Computed values

Si(110) covered with hydrogen except at the reacting site, cell's unreacted Si-H bonds (7, held in place) around the step SiH2Cl2(g) → SiH2Cl* + Cl* (at two bonded surface atoms (bare Ge and bare Ge)), 1.3 nm² per periodic cell / PBEsol Born charges (remark: not checked against measurements; the product may have lower forms; rough, from few k-points) / total infrared stretching intensity after the reaction step, polarised perpendicular to the surface 37 km/mol